DFT results

* CoPt$_2$Pd$_2$ [I4mm], on the lattice of CoPt2Ni2: mBEEF net magnetization 0.55 μ_B/atom
* γ-Ni$_2$SiO$_4$: AM05 net magnetization 0.57 μ_B/atom
* ZrCuSiAs-type CeCuOSe [P4/nmm], on the lattice of CeCuOTe: PBEsol+SOC net magnetization 0.23 μ_B/atom
* Zn3CoN [P4/mmm], -2% uniaxial strain along [001]: DFT (r2SCAN) net magnetization 0.17 μ_B/atom
* Cd$_2$Fe$_3$Si [R$\bar{3}$m], +2.4% biaxial strain in the (0001) plane: HSE12s net magnetization 1.48 μ_B/atom
* VCu$_3$ [Pm$\bar{3}$m], on the lattice of VIr3: rSCAN net magnetization 0.88 μ_B/atom
* MnGa$_4$ [Im$\bar{3}$m], at 2 GPa: DFT (r2SCAN) net magnetization 0.00 μ_B/atom
* CaMo$_2$O$_4$ [I4$_1$/amd]: PBEsol+SOC net magnetization 0.00 μ_B/atom